Simulation summary

1. GaPd2SrSi (P4/nmm): GGA-PBEsol bulk modulus 100 GPa
2. In3Zn8Ca3 (C2/m), In-site Cd (8-fold site), 1 in 6: r²SCAN+D3(BJ) substitution energy 0.2 eV
3. Sn3Si5C3Ge5 (Pm), Bi substituting for Ge (site 1 of 5), 1 in 10: r²SCAN+SOC (remark: doubtful: it includes the strain energy of another functional's geometry) substitution energy 2.2 eV
4. GaInRh4La4 (C2/m): SevenNet-l3i5 (machine-learned potential) energy of formation -0.8 eV per atom
5. (100)-oriented AlZn2Y2 surface (P4/mbm), 6.9 Å film: GGA-PBEsol surface energy 1.3 J/m²
6. Ta2SbO7F (Cmmm): r²SCAN energy of formation -2.7 eV per atom
7. InGaSSe (P3m1), sheet, 2 layers: r²SCAN+D3(BJ) cleavage energy 0.3 J/m²
8. cubic perovskite MnTlCl3 (Pm-3m), Cl-site Br, 1 in 18: GGA-PBEsol substitution energy 0.4 eV
9. ScSe5 (Cmcm), nanosheet, 2 layers: r²SCAN+D3(BJ) (remark: doubtful) work function 5.7 eV
10. Ag2HgI4 (I-4), neutral Hg-on-Ag antisite (site 1 of 2), 35-atom cell, from the pure elements: r²SCAN defect formation energy 0.9 eV
11. Ti2WAl (Fm-3m), neutral Al-on-W antisite, 32-atom cell, from the pure elements: r²SCAN+SOC (remark: doubtful) defect formation energy -1.2 eV
12. TeO2 (Fdd2), (100) surface, 9.7 Å film: GGA-PBEsol electron affinity 3.6 eV